First-principles data

thermal ALD of TiSi2 on Si-terminated C54-TiSi2(111) from Ti(CH3)Cl3, then SiH4, doses: 10 Pa for 2 s then 100 Pa for 10 s, with 5 s purges by a mean-field microkinetic model on rev-vdW-DF2 (worse than guessing on published processes) (remark: this model missed its lab check; the model has no sink for the precursor's carbon, so any that stays limits growth; saturation is unsure, as dense layers rebuild the surface; no growth of TiSi2, with solid SiC favoured; that may be false, as this functional puts deposition too far uphill) => net areal density of Si atoms added per cycle at 400 °C 0.00 atoms/nm², net areal density of Ti atoms added per cycle at 400 °C 0.00 atoms/nm²
thermal ALD cycle WCl$_{6}$ → purge → SiH$_{2}$I$_{2}$ → purge for WSi$_{2}$ on Si-terminated WSi$_{2}$(112) of the tetragonal phase, doses: 10 Pa for 2 s then 100 Pa for 10 s, with 5 s purges by a mean-field microkinetic model on r2SCAN+rVV10//rev-vdW-DF2 (worse than guessing on published processes) (remark: this model missed its lab check; some by-products' volatility is assumed; saturation is unsure, as dense layers rebuild the surface; no growth of WSi2, with solid WCl3 favoured; that may be false, as this functional puts deposition too far uphill) => net areal density of Si atoms added per cycle at 200 °C 0.00 atoms/nm², net areal density of W atoms added per cycle at 200 °C 0.00 atoms/nm², net areal density of Si atoms added per cycle at 300 °C 0.00 atoms/nm², net areal density of W atoms added per cycle at 300 °C 0.00 atoms/nm²
thermal-mode ALD of TaSi$_{2}$, step 1 TaCl$_{5}$, step 2 SiH$_{3}$N(CH$_{3}$)$_{2}$, on the Si-terminated TaSi$_{2}$(10$\bar{1}$2) growth surface, doses: 10 Pa for 2 s then 100 Pa for 10 s, with 5 s purges by a mean-field microkinetic model on r2SCAN+rVV10//rev-vdW-DF2 (worse than guessing on published processes) (remark: this model missed its lab check; some by-products' volatility is assumed; saturation is unsure, as dense layers rebuild the surface; no growth of TaSi2; that may be false, as this functional puts deposition too far uphill) => net areal density of Si atoms added per cycle at 100 °C 0.00 atoms/nm², net areal density of Ta atoms added per cycle at 100 °C 0.00 atoms/nm², net areal density of Si atoms added per cycle at 300 °C 0.16 atoms/nm², net areal density of Ta atoms added per cycle at 300 °C 0.079 atoms/nm²
thermal TiSi ALD on Si-terminated TiSi(210) (b < c < a) using a TiBr$_{4}$/SiH$_{4}$ pulse sequence, doses: 10 Pa for 2 s then 100 Pa for 10 s, with 5 s purges by a mean-field microkinetic model on RPBE//rev-vdW-DF2 (worse than guessing on published processes) (remark: this model missed its lab check; no growth of TiSi; that may be false, as this functional puts deposition too far uphill; the amount may depend on the film's assumed reach) => net areal density of Si atoms added per cycle at 400 °C 0.00 atoms/nm², net areal density of Ti atoms added per cycle at 400 °C 0.00 atoms/nm²